First-principles data

At the r²SCAN with spin–orbit coupling level, hole transport in Lu4O12Zr3 (P1) (remark: The holes are so heavy that they may hop rather than move in bands, which the calculation assumes) shows a S at carrier concentration 1e+18 cm⁻³ and T = 300 K of 771 μV K⁻¹, a S at carrier concentration 1e+19 cm⁻³ and T = 300 K of 572 μV K⁻¹, a S at carrier concentration 1e+20 cm⁻³ and T = 300 K of 374 μV K⁻¹ and a S at carrier concentration 1e+21 cm⁻³ and T = 300 K of 174 μV K⁻¹.
According to r2SCAN, CoB (cobalt monoboride) (Pnma) (at a temperature of 600 K) has a percentage ratio of third-order to harmonic forces under classical thermal sampling of 20, a percentage contribution of four-phonon processes to the scattering of heat-carrying phonons of 10 and a percentage of κ_lat carried by phonon coherences of 2.
At the HSE06 with spin–orbit coupling level, negative charge carriers (e⁻) in Ca4LaO(BO3)3 (lanthanum calcium oxoborate) (Cm) shows a peak thermoelectric power factor per relaxation time at room temperature for a thermopower magnitude of 100 μV/K or more of 6.1 ×10¹⁰ W/(m K² s).
According to r²SCAN with spin–orbit coupling, anti-Ruddlesden-Popper Ca4Sb2O (I4/mmm) has an undoped electrical conductivity over relaxation time along the a axis at 600 K of 0.00013 ×10¹⁸ per Ω m s, an undoped electrical conductivity over relaxation time along the a axis at 900 K of 0.0078 ×10¹⁸ per Ω m s, an intrinsic σ/τ along c at 600 K of 5e-05 ×10¹⁸ per Ω m s and an intrinsic σ/τ along c at 900 K of 0.0029 ×10¹⁸ per Ω m s.
According to r2SCAN, fluorcaphite (Ca4FO12P3Sr) (at a temperature of 300 K) has an intragranular κ_lat along the a axis (grain size 100 nm) of 1.3 W/(m K), an intragrain lattice thermal conductivity along b for a grain size of 100 nm of 1.3 W/(m K) and a c-axis lattice thermal conductivity of a single 100 nm grain of 1.5 W/(m K).
According to r²SCAN+rVV10, Ba2Sr2As2O (I4/mmm) has a distance to the convex hull of 0.0 meV per atom, a cohesive energy (E_coh) of 4.39 eV/atom and a mass per unit volume of 4.99 g/cc.
At the r²SCAN+rVV10 level, PtSnSe4 (P2/m) shows a Pt root mean square displacement (1D RMSD) at 298 K of 0.082 Å, a Sn root mean square displacement (1D RMSD) at 298 K of 0.101 Å and a Se root mean square displacement (1D RMSD) at 298 K of 0.096 Å.
At the HSE06 with spin–orbit coupling level, electrons in SrIn2N2 (P63/mmc) shows a S at carrier concentration 1e+18 cm⁻³ and T = 600 K of -333 μV K⁻¹, a S at carrier concentration 1e+19 cm⁻³ and T = 600 K of -153 μV K⁻¹ and a S at carrier concentration 1e+20 cm⁻³ and T = 600 K of -43 μV K⁻¹.
At the HSE06 with spin–orbit coupling level, hole transport in AlK2NaP2 (Ibam) shows a S at carrier concentration 1e+18 cm⁻³ and T = 300 K of 636 μV K⁻¹, a S at carrier concentration 1e+19 cm⁻³ and T = 300 K of 437 μV K⁻¹, a S at carrier concentration 1e+20 cm⁻³ and T = 300 K of 238 μV K⁻¹ and a S at carrier concentration 1e+21 cm⁻³ and T = 300 K of 64 μV K⁻¹.
Measurements on Hg2WO4 (phase not stated) find a formation enthalpy of -958 kJ/mol (298 K). At the r²SCAN+rVV10 level, Hg2WO4 (mercury(I) tungstate) (C2/c) shows a distance to the convex hull of 0.0 meV per atom, a cohesive energy (E_coh) of 4.55 eV/atom, a mass per unit volume of 9.67 g/cc and a formation enthalpy with spin-orbit coupling of -1.502 eV/atom.
According to r²SCAN+U, angelellite (Fe4O3(AsO4)2) (P-1) has a first moment of the normalized iron partial phonon density of states of 244 cm-1, a first moment of the normalized arsenic partial phonon density of states of 329 cm-1 and a first moment of the normalized oxygen partial phonon density of states of 461 cm-1.
According to r2SCAN, Ca6SnO8 (Fm-3m) has a Ca root mean square displacement (1D RMSD) at 298 K of 0.075 Å, a Sn root mean square displacement (1D RMSD) at 298 K of 0.058 Å and an O root mean square displacement (1D RMSD) at 298 K of 0.076 Å.
According to r2SCAN, ordered Ga0.5Al0.5N (Pmc21) has an elastic stiffness constant C11 of 387 GPa, an elastic stiffness constant C12 of 136 GPa, an elastic stiffness constant C13 of 98.8 GPa, an elastic stiffness constant C22 of 381 GPa, an elastic stiffness constant C23 of 100 GPa and an elastic stiffness constant C33 of 404 GPa.
According to r2SCAN, Ca2Ir3V (P63/mmc) has a highest phonon energy ħω_max of 35 meV.
At the r2SCAN level, Al4S7Sn (Pc) (at a temperature of 600 K) shows an upper cut-off frequency enclosing 50% of the integrated spectral thermal conductivity κ(ω) for 100 nm grains of 37 cm-1 and an upper cut-off frequency enclosing 90% of the integrated spectral thermal conductivity κ(ω) for 100 nm grains of 293 cm-1.
According to r²SCAN+rVV10, CuInMnSe3 (Cm) (at a temperature of 300 K) has a κL of 4.7 W/(m K), a phonon thermal conductivity of the isotopically pure crystal of 4.7 W/(m K), a lattice thermal conductivity κL for 100 nm grains of 2.4 W/(m K), a lattice thermal diffusivity αL of 2.9 mm²/s, a CV/V of 1.62 MJ/(m³ K) and a heat-capacity-weighted mean anharmonic linewidth relative to frequency (%) of 2.7.
According to r²SCAN+rVV10, Eu2I5K (P21/c) (at a temperature of 300 K) has a percentage ratio of third-order to harmonic forces under classical thermal sampling of 24, a percentage contribution of four-phonon processes to the scattering of heat-carrying phonons of 13 and a percentage of κ_lat carried by phonon coherences of 44.
At the HSE06 level, Ge 3d5/2 core electrons in kesterite CZGeS (I-4) shows a binding energy below the valence band edge of 30.06 eV.
According to r2SCAN, weberite-type La3NbO7 (Pnma) has a max. phonon frequency of 821 cm-1, a phonon band centre of 295 cm-1, a first-moment Debye temperature of 566 K, a max. phononic bandgap width of 22 cm-1, a zero-point vibrational energy of 54.9 meV per atom and a cv at 298 K of 0.363 J/g·K.
According to r²SCAN with spin–orbit coupling, electrons in ZrO2 (Pca21) has a S at carrier concentration 1e+18 cm⁻³ and T = 300 K of -746 μV K⁻¹, a S at carrier concentration 1e+19 cm⁻³ and T = 300 K of -548 μV K⁻¹, a S at carrier concentration 1e+20 cm⁻³ and T = 300 K of -351 μV K⁻¹ and a S at carrier concentration 1e+21 cm⁻³ and T = 300 K of -165 μV K⁻¹.
At the r2SCAN level, Ag3PSe4 (Pmn21) shows a high-frequency dielectric constant ε∞ of 8.22, an ionic dielectric constant of 3.09, a refr. index of 2.87, a birefringence δ of 0.053, a below-bandgap Fresnel reflectance of 0.233 and an electronic dipole polarizability of 32.9 Å³ per formula unit.
According to r2SCAN, Pb2O3 (dilead trioxide) (R-3) has a frequency of the most intense IR-active phonon of 409 cm-1, a band strength A of the most intense IR absorption of 1335 km/mol, a total integrated IR intensity of 3832 km/mol and a highest polar LO phonon frequency of 541 cm-1.
At the r²SCAN with spin–orbit coupling level, holes in Ba2BiAlO6 (Fm-3m) (remark: The undoped crystal's own electrons and holes change the coefficient by 10 μV/K or more up to 10¹⁸ per cm³ at 300 K, up to 10²⁰ at 600 K and up to 10²⁰ at 900 K, and the second set's often at heavier doping and lower temperature too. Those values, of which some even have their sign reversed, hang on the gap, and on giving electrons and holes the same relaxation time. r2SCAN usually makes a gap too narrow. HSE06 gives these bands a gap of 1.24 eV) shows a S at carrier concentration 1e+18 cm⁻³ and T = 300 K of 676 μV K⁻¹, a S at carrier concentration 1e+19 cm⁻³ and T = 300 K of 532 μV K⁻¹, a S at carrier concentration 1e+20 cm⁻³ and T = 300 K of 336 μV K⁻¹ and a S at carrier concentration 1e+21 cm⁻³ and T = 300 K of 149 μV K⁻¹.
At the r2SCAN level, AsCuO4Pb (P-1) shows a static dielectric constant ε0 of 12.9.